hafnon (HfSiO4), P substituting for Si complexed with Y substituting for Hf, charge state -1, total spin 1/2, approximate point group C1
functional: r2SCAN on HSE06 geometries
remark: this charge is never the stable one
total spin population on the Hf atoms: 0.04 electrons
total spin population on the O atoms: 0.46 electrons
total spin population on the P atoms: 0.48 electrons
total spin population on the Si atoms: 0.01 electrons
total spin population on the Y atoms: 0.00 electrons

interfacial P in the Ru(0001)/two-layer graphene coincidence supercell, substituting for Ru 1.2 Å from the interface plane, one solute atom per 0.82 nm², matched at 13:16 surface cells, rotated by 13.9°, graphene strained by -1% and -1%
functional: r2SCAN+rVV10
remark: not checked against measurements; an idealized interface, with no sites tried inside the graphene
solute segregation energy, referenced to a substitutional site in bulk Ru (negative values favour segregation): -1.76 eV

polar o-Hf0.5Zr0.5O2 with 6.25% of the cations replaced by Li and 4.69% of the O sites left vacant as compensation, zero stress, single Hf15Zr15Li2O61 SQS, homogeneous polarization switching via the tetragonal phase
functional: HSE06 on r2SCAN+rVV10 geometries
remark: the polar phase is strongly distorted
calculated Eg (at the transition state): 5.59 eV

orthorhombic (Pca2_1) ZrO2(001) ferroelectric capacitor with Ti-terminated TiN(111) electrodes at zero bias, 8 cation planes thick, rock-salt TiN strained to fit the film, abrupt single-domain model, polarization counted from cubic fluorite, with 1/2 O removed for each outermost cation at its top interface, at the top electrode
functional: spin-polarized r2SCAN+rVV10 on geometries relaxed without spin
remark: the same calculation in r2SCAN+rVV10 missed its lab check; a band edge is near the Fermi level in r2SCAN+rVV10, so carriers may spill into the film; electrons in the film probably pin an interface's barrier; includes any change in the interface's bonding
switching-induced shift of the electron injection barrier (P away from minus toward the electrode): 0.60 eV

S/Ge(100), coverage 0.8 S nm⁻², adsorbed on the clean p(2×2) buckled-dimer reconstruction, reaction 1/2 S2(g) → S(surface), 1.28 nm² surface cell
functional: RPBE//r2SCAN+rVV10
remark: r2SCAN+rVV10 missed its lab check on metals
mean differential reaction energy over the range from zero to this coverage: -1.09 eV

monolayer In2Se2Te in the α-In2Se3 structure with atomic sequence Se–In–Se–In–Te from bottom to top, polar form: fourfold metal down, structure: reversed, fourfold metal up, lattice of the polar form
functional: r²SCAN
remark: not checked against measurements
E − E_polar: -4.10 meV per 5-atom cell
vacuum-to-vacuum electrostatic potential step (top minus bottom): 1.497 V

Si(110), with one H on each top Si atom, F atom (bonded to Si of the surface; accepting an H bond from N) of reacted NF3 (split into F2HN (with H from the slab, with no bond to the surface) and F (on Si)), coverage 0.80 per nm²
functional: PBEsol ΔSCF on r2SCAN+rVV10 geometries
remark: other products may be lower
F 1s BE (vs. E_vac of the adsorbate-free surface, one-point calibration to experiment): 690.37 eV

hexagonal La2O3 [P-3m1], Ti on La's site, charge 0, spin 1/2, about Cs symmetry, nucleus: La with 7 O at 2.34 to 2.73 Å, 3.42 Å from the atom with the most spin, mean of 2 alike
functional: HSE
remark: hardly checked against measurements for such a metal; the isotropic part lacks core polarization
¹³⁹La isotropic hyperfine coupling constant: 2.13 MHz
b(¹³⁹La) (A∥ = a_iso + 2b): -0.13 MHz

amorphous In-Ga-Zn oxide (In:Ga:Zn = 3:1:1), In atom (bonded to 5 O and 1 H; to 5 O without the defect; 1.95 Å from the defect) at interstitial H (charge -1; as H on metal; nearest metals Zn at 1.9 Å, In at 1.9 Å, In at 2.1 Å, In at 3.1 Å and In at 3.2 Å)
functional: r²SCAN
remark: not checked against measurements; a learned potential made the glass; usually not the lowest form at this charge; includes a lasting rearrangement of the glass; without the cell's charged background, about 0.2 eV higher per unit of positive charge; with the core hole its sign may differ
initial-state contribution to the In 1s binding energy shift from the average over In atoms in the defect-free film: 0.09 eV
defect-induced initial-state shift in the In 1s binding energy of the same atom: -0.15 eV

fluorinated monoclinic ZrO2(-111) surface at a F coverage of 18.0 nm⁻², ligand transfer F* + HCOOH → HCOO* + HF, which hands HCOO to a top Zr atom (originally bonded to 5 F and 3 O), 1.33 nm² surface cell
functional: r2SCAN+rVV10
remark: the starting site has a lower form; the surface is metastable, as it has a lower form
qTS(Zr) of the reacting atom (Bader): 2.80 e
qTS(F) of the reacting atom (Bader): -0.72 e
qTS(H) of the reacting atom (Bader): 0.71 e
qTS(O) of the reacting atom (Bader): -1.27 e

2×1-reconstructed Si0.5Ge0.5(100) surface, one F per dimer atom, etch step F2(g) → F (on a further Ge) + F (on a further Si), with the surface's Ge-Si parted (the first reaction of F2 near the Si-Ge back bond of (*Ge)SiF3; once the site has reacted with 2 F2), near the site: one Ge atom starts bonded to Si at 2.36, Ge at 2.43, Ge at 2.44, Ge at 2.45 Å, 1.22 nm² cell
functional: HSE06-D3(BJ)//r2SCAN+rVV10
remark: not checked against measurements; one random arrangement of the alloy
E_ads before reaction (negative = bound): -0.04 eV
energy of reaction, separated reactants to product: -7.36 eV

CaF2 [Fm-3m], Au substituting for Ca
functional: DD-RSH-CAM
dNN(Au–F) at q = +3: 1.85 angstrom
gold displacement from the lattice site in the +3 charge state: 0.00 angstrom
dNN(Au–F) at q = +2: 1.89 angstrom
gold displacement from the lattice site in the +2 charge state: 0.01 angstrom
dNN(Au–F) at q = +1: 1.91 angstrom
gold displacement from the lattice site in the +1 charge state: 0.01 angstrom

amorphous Ta2O5 with 4.7 OH per nm², etch step *Ta + *OH + HCl(g) → *Ta-Cl + H2O(g) (HCl turning OH into H2O), 1.27 nm² cell
functional: ωB97M-V//r2SCAN+rVV10
remark: not checked against measurements; a better way to the gas may need less; one patch of a glass that a learned potential made; the surface is metastable, as it has a lower form
desorption energy of the volatile product: 1.31 eV

alpha-Al2O3 [R-3c], Co_i migration, path: the lowest for long-range travel along one line, charge +3
functional: GGA-PBEsol
remark: a change of spin could lower the barrier; the supercell may bias an open shell's anisotropy; not checked against measurements
strain derivative of the migration barrier for biaxial strain in the (001) plane (tensile positive): -107 meV/%
(∂Em/∂ε)_min over orientations, uniaxial stress along [100], tension positive: -52 meV/%
largest (most positive) strain coefficient of the migration energy among orientations, under uniaxial tension along [100]: -30 meV/%

Ga-Zn-O in the amorphous phase (Ga:Zn at. ratio 1:2), Zn atom (bonded to 4 O; 3.25 Å from the defect) at an O vacancy with one H 2.1 Å away (charge +1; as H on metal; the missing O was bonded to 3 Ga; the metals nearest to the vacant site are Ga at 1.9 Å, Ga at 2.2 Å, Ga at 2.4 Å, Zn at 2.6 Å and Zn at 2.7 Å)
functional: r²SCAN
remark: such values missed their lab check; a learned potential made the glass
zinc-67 quadrupolar coupling C_Q: 18.3 MHz
electric-field-gradient (EFG) asymmetry η: 0.30

hydroxylated (101) face of α-cristobalite SiO2 with 4.9 OH nm⁻² present as single silanols, band of the Hf-O stretch of OH bonded to Hf (mixed with the bend of OH bonded to Hf; the 2nd highest in wavenumber of 3 such; one mode per cell) at the reacting site before the step Hf-O-H* + AlMe3 → Hf-O-AlMe2* + CH4 (earlier: HfCl4 binds at O-H and loses Cl as HCl, then H2O replaces the grafted group's Cl with OH, releasing HCl (three times)), cell area 1.6 nm²
functional: GGA-PBEsol
remark: not checked against measurements; less sure, as it couples to atoms that were held
out-of-plane IR intensity per cell: 1.4 km/mol